DFT results

Calculations on Si_Hf-Ti_Hf in ferroelectric orthorhombic hafnium oxide (charge -3, spin 3/2, about C1 symmetry, nucleus: Ti with 7 O at 2.19 to 2.40 Å, part of the defect and with the most spin) with DD-PBE0 on HSE06 geometries (remark: transition-metal guests' couplings missed their lab check; a state with opposed spins is lower; the ground state is unsure; the electron may be partly the host's own; the orbital term is left out, and may be large) yield a ⁴⁷Ti anisotropic hyperfine coupling b (A∥ = a + 2b) of -1.60 MHz.
With HSE06, we obtain for Pd on Ti's site in rutile TiO2 (P42/mnm) (charge -2, spin 1, about D2h symmetry, nucleus: Ti with 6 O at 1.86 to 2.01 Å, 2.93 Å from the atom with the most spin, mean of 2 alike) (remark: hardly checked against measurements for such a metal; the orbital term is left out, and may be large) a ⁴⁷Ti anisotropic hyperfine coupling b (A∥ = a + 2b) of 0.13 MHz.